Calculated properties

Formula, Symmetry, Case, Functional, Remark, Result
Re2SSe3, P3m1, -, r2SCAN meta-GGA, -, N(E) within ~0.2 eV of E_F 0.717 states/eV per atom
orthorhombic intermetallic LiZr₂NiIn, Cmmm, "+1% biaxial strain in (001), no Poisson relaxation", DFT-LDA, -, N(E) within ~0.2 eV of E_F 0.829 states/eV per atom; ΔE vs. the undeformed cell 1.783 meV/atom; mean biaxial stress (tension positive) 1.661 GPa
Pt3PdSi4, Pm, -, DFT (PBEsol), -, N(E) within ~0.2 eV of E_F 0.233 states/eV per atom
tetragonal intermetallic NbNiAl₂, I-4m2, under +3% shear between [110] and [001], DFT (PBEsol), -, N(E) within ~0.2 eV of E_F 0.845 states/eV per atom; ⟨v_F⟩ 2.903 10⁵ m/s; ΔE vs. the undeformed cell 1.879 meV/atom; τ 1.443 GPa
rhombohedral ordered Sn₀.₃₇₅Si₀.₆₂₅, R3m, -, WC, doubtful, N(E) within ~0.2 eV of E_F 0.036 states/eV per atom
trigonal intermetallic CoPtCu, P3m1, keeping the CoNiCu lattice, SCAN, -, N(E) within ~0.2 eV of E_F 0.661 states/eV per atom; DOS spin polarization near E_F -63.13 %; largest atomic spin magnetic moment 1.818 μ_B
L12 AgAu₃, -, -, r2SCAN meta-GGA, -, N(E) within ~0.2 eV of E_F 0.258 states/eV per atom; ⟨v_F⟩ 10.73 10⁵ m/s
trigonal intermetallic NiIn₂, P-3m1, -, LAK, -, N(E) within ~0.2 eV of E_F 0.549 states/eV per atom; ⟨v_F⟩ 6.288 10⁵ m/s